Computed values

PBEsol predicts that a neutral As interstitial in CoPd5As (space group P4/mmm) (28-atom cell) has a maximum host-atom displacement of 2.193 Å.
r2SCAN predicts that a neutral native francium interstitial (Frᵢ) in Fr₂WF₆ (space group Fm3̄m) (cell size N_atoms = 36) has a maximum host-atom displacement of 0.134 Å.